First-principles data

Q: What does DFT-PBEsol give for a neutral Mo-on-Cr antisite in Mo2CrMn3 (R-3m) (24-atom cell)?
A: The DOS within ~0.4 eV of EF is 1.301 states/eV per atom.

Task: estimate the hybrid DFT (HSE06) result for calcium replacing barium (next to 6 Au and 12 Pt) in Ba₂Pt₅Au₅ (Pmmm) (1 of 4 replaced).
Answer: DOS within ~0.4 eV of EF 0.327 states/eV per atom

Q: What does SCAN+rVV10 give for niobium replacing molybdenum in ZrMoS₂Te₂ (P3m1) (1 of 4 replaced)?
A: The DOS within ~0.4 eV of EF is 0.378 states/eV per atom.

Task: estimate the DFT-PBEsol result for a neutral silver vacancy in CaAu₁₀Ag₂ (P-1) (26 atoms per supercell).
Answer: DOS within ~0.4 eV of EF 0.269 states/eV per atom

Task: estimate the DFT (LDA) result for VCo₂ (C2/m).
Answer: DOS within ~0.4 eV of EF 1.489 states/eV per atom, spin polarization P close to the Fermi level -27.00 % and maximum site-projected spin moment 0.723 μB

Q: What does r2SCAN+SOC give for nickel replacing aluminum (10-fold site) in Zr₂Al₃ (Fdd2) (1 of 18 replaced)?
A: The DOS within ~0.4 eV of EF is 0.593 states/eV per atom.

Task: estimate the DFT-PBEsol result for WMo₉Ge₆ (C2).
Answer: DOS within ~0.4 eV of EF 0.682 states/eV per atom

Q: What does DFT (r2SCAN) give for Ca3YAl8 (P3m1)?
A: The DOS within ~0.4 eV of EF is 0.488 states/eV per atom.

Task: estimate the r2SCAN+SOC result for a neutral platinum vacancy in Mg₃Pt₂Au (P4/mmm) (54 atoms per supercell).
Answer: DOS within ~0.4 eV of EF 0.258 states/eV per atom

Q: What does DFT-PBEsol give for TaTi9Rh6 (Cmmm) (close pair)?
A: The DOS within ~0.4 eV of EF is 0.903 states/eV per atom.

Task: estimate the hybrid DFT (HSE06) result for Sr₉In₃O₂ (P-3m1).
Answer: DOS within ~0.4 eV of EF 0.692 states/eV per atom

Q: What does hybrid DFT (HSE06) give for copper replacing platinum in Y₄PtAl₃ (Pmm2) (1 of 4 replaced)?
A: The DOS within ~0.4 eV of EF is 0.605 states/eV per atom.

Q: What does hybrid DFT (HSE06) give for Si substituting for Ga (5-fold site) in La2Pt4NiGa3 (C222) (1 in 9)?
A: The DOS within ~0.4 eV of EF is 0.407 states/eV per atom.

Task: estimate the r2SCAN-L result for Na substituting for Zr (site 1 of 2) in Hf4Zr3Ti (Pmn21) (1 in 12).
Answer: DOS within ~0.4 eV of EF 1.030 states/eV per atom

Q: What does hybrid DFT (HSE06) give for a neutral titanium vacancy (next to 4 Nb, 4 Pt and 6 Ti) in Ti₄Nb₃Pt₂ (P-3m1) (36 atoms per supercell)?
A: The DOS within ~0.4 eV of EF is 0.593 states/eV per atom.

Q: What does hybrid DFT (HSE06) give for zinc replacing magnesium in Mg₂NiCu₃ (R-3m) (1 of 8 replaced)?
A: The DOS within ~0.4 eV of EF is 0.272 states/eV per atom.

Q: What does DFT (r2SCAN) give for a neutral silicon vacancy in TaMn₂Si (Fm-3m) (32 atoms per supercell)?
A: The DOS within ~0.4 eV of EF is 0.450 states/eV per atom, the spin polarization P close to the Fermi level is -82.94 %, the M_tot per cell is 12 μB and the maximum site-projected spin moment is 1.829 μB.

Q: What does DFT (r2SCAN) give for Ti4Ni4Ge3Si (Pm)?
A: The DOS within ~0.4 eV of EF is 0.486 states/eV per atom.

Task: estimate the DFT-PBEsol result for neutral antisite niobium on the tantalum sublattice in TaNbSn (I4mm) (27 atoms per supercell).
Answer: DOS within ~0.4 eV of EF 0.533 states/eV per atom

Task: estimate the hybrid DFT (HSE06) result for LaW₈C₉ (Cc) (middle one of the dopant pairs).
Answer: DOS within ~0.4 eV of EF 0.293 states/eV per atom

Task: estimate the DFT (r2SCAN) result for MoCuAl₄ (P4/mmm).
Answer: DOS within ~0.4 eV of EF 0.480 states/eV per atom

Task: estimate the DFT-PBEsol result for neutral antisite scandium on the cobalt sublattice (next to 6 Co, 1 Sc and 7 Ti) in ScTi₅Co₆ (Immm) (24 atoms per supercell).
Answer: DOS within ~0.4 eV of EF 1.163 states/eV per atom, M_tot per cell 0.000 μB and maximum site-projected spin moment 0.000 μB

Q: What does DFT (r2SCAN) give for neutral antisite calcium on the cobalt sublattice in Ca₂CoNi₃P₄ (P-4m2) (40 atoms per supercell)?
A: The DOS within ~0.4 eV of EF is 0.416 states/eV per atom, the spin polarization P close to the Fermi level is -1.44 % and the maximum site-projected spin moment is 1.217 μB.

Task: estimate the AM05 result for WPt₂Ni₂ (C2/m).
Answer: DOS within ~0.4 eV of EF 0.908 states/eV per atom

Q: What does hybrid DFT (HSE06) give for TiNb₃Co₇Cu (R3m)?
A: The DOS within ~0.4 eV of EF is 0.651 states/eV per atom.

Q: What does SOGGA give for a neutral palladium vacancy (next to 4 As and 8 Pd) in Pd₂As (Cc) (36 atoms per supercell)?
A: The DOS within ~0.4 eV of EF is 0.397 states/eV per atom.

Task: estimate the hybrid DFT (HSE06) result for lithium replacing gallium in Y₂CuGa (P4/mmm) (1 of 8 replaced).
Answer: DOS within ~0.4 eV of EF 0.557 states/eV per atom

Q: What does MS-B86bl give for neutral antisite lanthanum on the magnesium sublattice (9-fold site) in Mg₄La₃Sc (P4/mmm) (32 atoms per supercell)?
A: The DOS within ~0.4 eV of EF is 1.050 states/eV per atom.

Q: What does TASK give for TaFeGa₅ (P4/mmm)?
A: The DOS within ~0.4 eV of EF is 0.426 states/eV per atom.

Task: estimate the DFT (r2SCAN) result for Ti₂FeRh₂CuAl₂ (P-4m2).
Answer: DOS within ~0.4 eV of EF 0.462 states/eV per atom

Task: estimate the hybrid DFT (HSE06) result for Rh₈Pd (I4/mmm).
Answer: DOS within ~0.4 eV of EF 1.025 states/eV per atom

Q: What does HISS give for tantalum replacing tungsten (next to 4 Ti and 10 W) in Ti₂W₇ (P-3m1) (1 of 28 replaced)?
A: The DOS within ~0.4 eV of EF is 0.581 states/eV per atom.